| Compound | Case | Method | Remark | Number of contacts per unit area between film O and electrode Cr atoms [per nm²] | Shortest contact distance between film O and electrode Cr atoms [Å] | Average O(film)–Cr(electrode) contact distance [Å] | Number of contacts per unit area between film Ti and electrode Cr atoms [per nm²] | Shortest contact distance between film Ti and electrode Cr atoms [Å] | Average Ti(film)–Cr(electrode) contact distance [Å] |
|---|---|---|---|---|---|---|---|---|---|
| Cr(001)/P4mm-BaTiO3(001)/Cr(001) junction in short circuit | 17 cation planes thick, ending in TiO2, bcc Cr strained to fit the film, abrupt single-domain model, at the interface that the polarization points toward | r²SCAN+rVV10 | not checked against measurements | 12.7 | 1.88 | 1.88 | 31.8 | 2.69 | 2.78 |